DFT results

Task: estimate the HSE06 ΔSCF on r²SCAN+rVV10 geometries result for a Hf atom (in C7H11HfO2; bonded to 2 O and 5 C, and to O of the surface) of the adsorbed product of the step O-Hf(MeCp)2(OMe)* + H2O → O-Hf(MeCp)(OH)(OMe)* + MeCpH (earlier: Hf(MeCp)2Me(OMe) binds at O-H and loses Me as CH4) on OH-terminated α-cristobalite SiO₂(101) bearing 4.9 single Si–OH groups per square nanometer (coverage 0.61 per nm²) (remark: its lab check passed, but had no case like this; its calibration, in a metal, may not carry over; the product may have lower forms; less sure for a transition metal in a compound).
Answer: Hf 4f7/2 XPS peak position on a binding-energy scale zeroed at the adsorbate-free surface's vacuum level and calibrated with one measured line 22.10 eV

Q: What does PBEsol ΔSCF on r²SCAN+rVV10 geometries give for a Hf atom (in C4H15HfN4; bonded to 3 N, and to 2 N of the surface) of the adsorbed product of the step N-Hf(NMe2)3* + N2H4 → N-Hf(NMe2)2(NHNH2)* + HNMe2 (earlier: Hf(NMe2)4 binds at N-H and loses NMe2 as HNMe2) on β-Si₃N₄(0001) (6.0 NH₂/nm², 6.0 NH/nm²) (coverage 0.67 per nm²) (remark: its lab check passed, but had no case like this; its calibration, in a metal, may not carry over; the product may have lower forms; less sure for a transition metal in a compound)?
A: The Hf 4f7/2 XPS peak position on a binding-energy scale zeroed at the adsorbate-free surface's vacuum level and calibrated with one measured line is 18.76 eV.

Q: What does PBEsol ΔSCF on r²SCAN+rVV10 geometries give for a Hf atom (bonded to 4 Cl, and to 2 O of the surface) of intact adsorbed HfCl4 on HfO₂(1̄11) (monoclinic, hydroxylated, 2.3 terminal OH nm⁻² + 2.3 bridging OH nm⁻²) (coverage 0.76 per nm²) (remark: its lab check passed, but had no case like this; partly dissociated, with a bond stretched by over 18%; its calibration, in a metal, may not carry over; at best metastable, as a reacted form is lower; a bond of the surface opens; less sure for a transition metal in a compound)?
A: The Hf 4f7/2 XPS peak position on a binding-energy scale zeroed at the adsorbate-free surface's vacuum level and calibrated with one measured line is 21.59 eV.

Task: estimate the RPBE ΔSCF on r²SCAN+rVV10 geometries result for a Hf atom (in C6H18HfN3; bonded to 3 N, and to 2 Mo of the surface) of the adsorbed product of the step Hf(NMe2)4 → Hf(NMe2)3* + NMe2* on adsorbate-free Mo(110) (coverage 0.89 per nm²) (remark: its lab check passed, but had no case like this; its calibration, in a metal, may not carry over; the product may have lower forms; less sure for a transition metal in a compound).
Answer: Fermi-referenced Hf 4f7/2 XPS binding energy calibrated to a single measured peak 14.86 eV